Computed values

According to r2SCAN, intermetallic Ir2Cu3 (space group P-3m1, #164) has a crystal density of 14.82 g cm⁻³, an energy above the convex hull of competing phases of 57 meV/atom, a cohesion energy of 5.13 eV/atom and a density of states at the Fermi energy of 0.62 per eV per atom.

At the r2SCAN level, KPt4Ge12 (space group Im-3) shows a crystal density of 8.54 g cm⁻³, an energy above the convex hull of competing phases of 37 meV/atom, a cohesion energy of 4.36 eV/atom and a density of states at the Fermi energy of 0.54 per eV per atom.